4H-SiC (space group P6₃mc), interstitial Ni atom, 4H polytype, charge +1, spin 1/2, about Cs symmetry, nucleus: Si with 4 C at 1.85 to 2.06 Å and 1 Ni at 2.22 Å, 2.22 Å from the atom with the most spin, mean of 2 alike
functional: HSE06
remark: the isotropic part lacks core polarization
isotropic ²⁹Si hyperfine coupling a: 15.2 MHz
axial ²⁹Si hyperfine coupling b (A∥ = a + 2b): -1.49 MHz

diamond cubic Si (space group Fd-3m), Ti on Si's site, charge -1, spin 1/2, about D2d symmetry, nucleus: Si with 4 Si at 2.34 to 2.36 Å, 3.87 Å from the atom with the most spin, mean of 4 alike
functional: r²SCAN on HSE06 geometries
remark: sensitive to the k-mesh; the isotropic part lacks core polarization
isotropic ²⁹Si hyperfine coupling a: -0.02 MHz
axial ²⁹Si hyperfine coupling b (A∥ = a + 2b): -0.09 MHz

β-Si3N4 (space group P63/m), C on Si's site next to a vacancy of Si, charge 0, spin 1, about C1 symmetry, nucleus: Si with 4 N at 1.70 to 1.84 Å, 3.02 Å from the atom with the most spin
functional: DD-PBE0 on HSE06 geometries
remark: the ground state is unsure; the isotropic part lacks core polarization
isotropic ²⁹Si hyperfine coupling a: 5.93 MHz
axial ²⁹Si hyperfine coupling b (A∥ = a + 2b): -0.66 MHz

quartz (SiO₂) (space group P3₂21), Au-on-Si substitution, charge +1, spin 1, about C1 symmetry, nucleus: Si with 4 O at 1.60 to 1.67 Å, 3.2 Å from the atom with the most spin, mean of 2 alike
functional: PBEsol on HSE06 geometries
remark: the isotropic part lacks core polarization
isotropic ²⁹Si hyperfine coupling a: 4.99 MHz
axial ²⁹Si hyperfine coupling b (A∥ = a + 2b): -0.23 MHz

zinc-blende Si₀.₅Ge₀.₅, interstitial C atom, an ordered alloy, charge +1, spin 1/2, about C2v symmetry, nucleus: Si with 4 Ge at 2.38 to 2.40 Å, 5.39 Å from the atom with the most spin, mean of 4 alike
functional: HSE06
remark: sensitive to the k-mesh; rough, as it's sensitive to the k-mesh; the isotropic part lacks core polarization
isotropic ²⁹Si hyperfine coupling a: -8.67 MHz
axial ²⁹Si hyperfine coupling b (A∥ = a + 2b): -1.68 MHz

Si₂N₂O (space group Cmc2₁), Zn-on-Si substitution, charge 0, spin 1, about C1 symmetry, nucleus: Si with 1 O at 1.61 Å and 3 N at 1.71 to 1.74 Å, 1.74 Å from the atom with the most spin
functional: HSE06
remark: the isotropic part lacks core polarization
isotropic ²⁹Si hyperfine coupling a: 14.7 MHz
axial ²⁹Si hyperfine coupling b (A∥ = a + 2b): 0.17 MHz